First-principles data

DFT (r2SCAN) predicts that β-TeO3 (for T = 600 K) has a lattice thermal conductivity of 26 W/(m K), an isotopically pure lattice thermal conductivity of 27 W/(m K), a lattice thermal conductivity in 100 nm grains of 17 W/(m K), a lattice thermal diffusivity of 8.1 mm²/s, an isochoric heat capacity of 3.25 MJ/(m³ K) and a heat capacity weighted anharmonic linewidth percent of frequency of 1.6.
r²SCAN+rVV10 gives orthorhombic BaZnCl4 [Pnna] (for T = 300 K) a lattice thermal conductivity of 0.61 W/(m K), an isotopically pure lattice thermal conductivity of 0.62 W/(m K), a lattice thermal conductivity in 100 nm grains of 0.54 W/(m K), a lattice thermal diffusivity of 0.43 mm²/s, an isochoric heat capacity of 1.41 MJ/(m³ K) and a heat capacity weighted anharmonic linewidth percent of frequency of 5.7.